DFT results

trigonal Bi2Y3Sb (space group P-3m1, no. 164) by r2SCAN+rVV10 -> nearest neighbours (Y–Sb) 3.10 Å, nearest neighbours (Y–Bi) 3.14 Å
Fe6Zn2Ga (space group C2/m) by r²SCAN -> nearest neighbours (Fe–Fe) 2.43 Å, nearest neighbours (Fe–Ga) 2.54 Å, nearest neighbours (Fe–Zn) 2.54 Å